First-principles data

formula	space group	functional	remark	enthalpy of mixing ΔH_mix from the F4̄3m end members BaSrSi and BaSrGe [meV per atom]
ordered BaSrSi₀.₅Ge₀.₅	P4̄m2	DFT-LDA	doubtful: it includes the strain energy of another functional's geometry	-0.057